First-principles data

Compound	Symmetry	Method	Result
LiSc2TaO6	P21/c	DFT-PBEsol	mean atomic volume 10.9 Å^3/atom
MgZn2Se3	P63mc	BLYP+SOC	electron effective mass 0.12 m_e
NiIr2	P-3m1	DFT (LDA)	electronic density of states near the Fermi level (within about 0.2 eV) 1.243 states/eV per atom; Fermi-surface average of vF 4.082 10⁵ m/s
Cd2La2CuAgP4	Cm	DFT-PBEsol	lowest zone-center optical phonon frequency (negative if imaginary) 64.88 1/cm